| crystal | space group | case | functional | remark | result |
|---|---|---|---|---|---|
| hafnium silicate (HfSiO4) | I41/amd, #141 | pair made of a Ti substitutional on Hf and a H interstitial, charge 0, spin 1/2, about C1 symmetry, nucleus: O with 1 Si at 1.61 Å, 1 Ti at 2.03 Å and 1 Hf at 2.20 Å, 2.03 Å from the atom with the most spin | HSE06 | - | principal component of A(¹⁷O) with the smallest absolute value 0.53 MHz; intermediate-magnitude principal value of the ¹⁷O hyperfine tensor 7.84 MHz; oxygen-17 hyperfine interaction tensor eigenvalue farthest from zero 8.92 MHz; core-polarisation term of the isotropic ¹⁷O HFCC 1.20 MHz |
| amorphous ternary oxide containing gallium and zinc in a mole ratio of 1 to 2 | - | Ga atom (bonded to 4 O; 3.35 Å from the defect) at an O vacancy holding one H (charge +1; as H on metal; the missing O was bonded to 1 Ga and 3 Zn; nearest metals Ga at 1.8 Å, Zn at 2.0 Å, Zn at 2.3 Å, Zn at 3.1 Å and Ga at 3.4 Å) | r²SCAN | such values missed their lab check; a learned potential made the glass; includes a lasting rearrangement of the glass | ⁷¹Ga C_Q 15.9 MHz; electric field gradient asymmetry parameter 0.27 |